We ran r2SCAN with core polarisation on the NV⁻ center in diamond with one Si atom at a side site under (+1, +1, 0)% strain and with isotopic abundances of 0.56% ¹³C and 10% ²⁹Si and found that its isotropic hyperfine coupling of ¹³C at C1 is 138 MHz.